Calculated properties

crystal, symmetry, theory, remark, formation energy [eV atom⁻¹], measured
NbSn3S5Se3, #156, r2SCAN+D3(BJ), -, -0.42, -
TlHg3O2, Pmma, GGA-PBE, -, -0.06, -
InGaSeTe, P-6m2, PBEsol+D3(BJ), -, -0.35, -
Ti2ZrHfO8, #35, r²SCAN, doubtful: it includes the strain energy of another functional's geometry, -3.57, -
Al2RhRu, #6, GGA-PBE, -, -0.88, -
silicon carbide (SiC), #187, r²SCAN, doubtful: it includes the strain energy of another functional's geometry, 1.12, "SiC (β, cubic, F-43m): formation enthalpy = -65.3 kJ/mol (298 K)"
Co17Th2, #166, GGA-PBEsol, -, -0.11, -
LiAgIn2Se4, I-4, r²SCAN, doubtful: it includes the strain energy of another functional's geometry, -0.79, -
AlBa2SbO6, #123, SevenNet-l3i5 (machine-learned potential), -, -2.38, -
CdZnNI, R3m, r²SCAN, -, 0.11, -
MoSTe, #6, rev-vdW-DF2, -, -0.60, -
rhombohedral GaLaO3, R-3c, r²SCAN, doubtful: it includes the strain energy of another functional's geometry, -3.01, -
gallium tantalate (GaTaO4), #141, r²SCAN, -, -2.57, -
MoWS2Se2, #187, rev-vdW-DF2, -, -0.78, -
Y2MnCoO6, P-6m2, GGA-PBE, not the ground state; doubtful: it includes the strain energy of another functional's geometry, -2.42, -
W2MoO9, Cmmm, PW91, -, -2.14, -
AlB5N6, #187, LDA, doubtful: it includes the strain energy of another functional's geometry, -1.06, -
PbSSe4, #31, rev-vdW-DF2, -, 0.00, -
lithium tetrachloroaluminate (LiAlCl4), #115, PBE+D3, -, -1.45, -
PZT 50/50 (Pb2ZrTiO6), #99, SCAN, -, -2.65, -
NbRbN2, #166, MS2, doubtful: it includes the strain energy of another functional's geometry, -0.65, -
TiZrGe2, #166, vdW-DF-cx, -, -0.65, -
SnFe5N6, #12, LDA, doubtful: it includes the strain energy of another functional's geometry, -0.12, -
In3Al3PSb5, Pm, PET-OMAD-S (machine-learned potential), -, -0.11, -
Al5P4As, #160, SevenNet-l3i5+D3(BJ) (machine-learned potential), -, -0.56, -
PtCs3O2, #136, GGA-PBE, -, -0.93, -
AlGaIn2S6, #187, r²SCAN, doubtful: it includes the strain energy of another functional's geometry, -0.80, -
SiPb, P63/mmc, r²SCAN, doubtful: it includes the strain energy of another functional's geometry, 0.62, -
hafnium germanate (HfGeO4), #125, SCAN, doubtful: it includes the strain energy of another functional's geometry, -2.84, -
Nb5TiN6, #155, GGA-PBEsol, -, -1.45, -
Li2BiNbS6, R3, SevenNet-l3i5 (machine-learned potential), -, -0.61, -
cadmium tin phosphide (CdSnP2), #160, GGA-PBEsol, -, -0.01, CdSnP2 (I-42d): formation enthalpy = -89.8 kJ/mol